Simulation summary

When the reaction SiH2Cl2(g) + NH2* → NH(SiH2Cl)* + HCl(g) (exchange with a surface group; the two bonds swap partners) at a surface Ga atom on otherwise clean GaN(10-10) (a neighbouring N bears H, 1.32 nm² cell) is calculated with rev-vdW-DF2//r2SCAN+rVV10 (remark: not checked against measurements), the adsorption energy before reaction (negative if bound) is -0.96 eV, the reaction energy after desorption of the gaseous product, relative to the separated reactants is -0.34 eV, the pre-desorption reaction energy, from separated reactants to adsorbed products is -0.63 eV and the desorption energy of the volatile product is 0.29 eV.